PET-OMAD-S (machine-learned potential) run on HgSnNAs (R3m) finished: E_form = 0.43 eV/atom
PET-OMAD-S (machine-learned potential) run on Pb2SiC (No. 8) finished: E_form = 0.63 eV/atom